Simulation summary

GGA-PBEsol predicts that Ta2Cr2C3 in C2/m (wavelength: 633, thickness: 10) has a CIELAB b* of 2, a C* value in CIELAB colour space of 4, a fraction of incident solar radiation absorbed by a flat surface of 42 %, a light transmittance τv of a layer of thickness 10 nm under daylight illumination of 24 %, a width of the photon-energy interval showing hyperbolic behaviour of 0.00 eV and a reflectance difference between polarizations at 633 nm of 9 points.